First-principles data

At the transition-state theory on rev-vdW-DF2//r2SCAN+rVV10 level, the reaction C2H5S* → C2H5* + S* at a full inhibitor layer of ethanethiol (bound by EtSH → C2H5S* + ½ H2; 6.3 per nm²) on clean (0001) facet of Ru (1.57 nm² cell) (remark: r2SCAN+rVV10 missed its lab check on layers' densities and losses; its electronic state is in doubt; the products may lie far above their lowest places) shows a log10(k_rev/s⁻¹) at 250 °C of 5.7. According to r2SCAN+rVV10, the reaction H2O(g) → OH* + H* (dissociative adsorption; OH goes to the Ga adatom and H to the N rest atom) at an adatom and the nearest rest atom (bare Ga and bare N) on GaN(0001̄)-(2×2)-Ga_ad, clean surface (1.05 nm² cell) (remark: not checked against measurements) has an energy change on going from the separated reactants to the product of -3.12 eV. According to PBEsol, wurtzite Al0.75Sc0.25N with Zn on 8.33% of the cation sites and Hf on 8.33% of the cation sites (stress-free, one quasi-random Al28Sc12Hf4Zn4N48 cell, single domain) (remark: not checked against measurements) has a piezoelectric constant e33 of 2.77 C/m2, a piezoelectric constant e31 of -0.74 C/m2, a piezoelectric constant e15 of -0.27 C/m2 and an effective thin-film piezoelectric coefficient e31,f of -2.74 C/m2. According to r2SCAN-D4//ωB97X-D3(BJ), the gas-phase dissociative ionization e⁻ + GeHMeCl → GeHMe + Cl⁺ + 2 e⁻ (remark: not checked against measurements) has a thermodynamic threshold (T = 0 K) of 16.36 eV. According to PBEsol, a rutile TiO₂ supercell (8 formula units) with 1 Sn substituting for Ti ((001) film at +2% biaxial strain, space group P1) (remark: not checked against measurements) has a lowest optical phonon frequency at q = 0 (24-atom cell, no non-analytic correction) of 54 1/cm and a highest optical phonon frequency at q = 0 (24-atom cell, no non-analytical correction) of 766 1/cm. At the r2SCAN + spin-orbit coupling + Boltzmann transport with a constant mean free path level, Rh₅B₄ in P6₃/mmc, No. 194 (r2SCAN structure) (remark: not checked against measurements) shows an orbital MR (B ⊥ I, Bλ = 100 T nm, three-axis average) of 3.1 %, an orbital MR (B ⊥ I, Bλ = 1000 T nm, three-axis average) of 75 %, an orbital magnetoresistance with field parallel to current (average of three axes, B times mean free path = 100 T nm) of 0.99 % and an orbital magnetoresistance with field parallel to current (average of three axes, B times mean free path = 1000 T nm) of 15 %. According to r2SCAN+rVV10, one Ne atom in amorphous sp² network of BN (at one cell's bottleneck, in a ring of 8 B and 8 N atoms, centred 2.15 Å from the nearest atom of the undisturbed glass, closest contact Ne to N 2.33 Å, at the transition state) (remark: the glass is a bond-switching model) has a harmonic wavenumber ν̃ of the highest-frequency guest mode in a rigid glass matrix of 350 1/cm and a 2nd highest harmonic frequency of the guest (host atoms fixed) of 160 1/cm. According to B3LYP-D4/C-PCM, the third intermediate in the aqueous cleavage of the Si-O bond of Si(CH(CH3)2)(OH)2-OSiH3 (a cluster model of a low-k film or a silane's monolayer) by HF with H3O⁺ (3 further explicit waters, etchant at 1 mol/L, its parts already together, associative path; at this point: adduct) has a d(Si–O) for the bond to the leaving group of 2.072 angstrom, an interatomic distance between Si and F in the new bond of 1.683 angstrom and an angle of the new bond relative to the bond to the leaving group of 172 deg.